DFT results

- HfMnBr6 (R-3, rhombohedral): PET-OMat-S (machine-learned potential) ΔHf -1.3 eV atom⁻¹
- LaLi2AgP2 (P-3m1, trigonal): PET-OMat-S+D3(BJ) (machine-learned potential) ΔHf -0.9 eV atom⁻¹
- Sc3O (P6_3/mcm, hexagonal): DFT-PBEsol ΔHf -1.5 eV atom⁻¹
- AlTi4C2Se (P-6m2, hexagonal): SevenNet-l3i5 (machine-learned potential) ΔHf -0.9 eV atom⁻¹